* orthorhombic BaMg2Pt intermetallic (space group Cmcm): r²SCAN total magnetic moment per atom 0.00 μB per atom
* Ra2CaOsO6 (space group Fm-3m): r²SCAN total magnetic moment per atom 0.00 μB per atom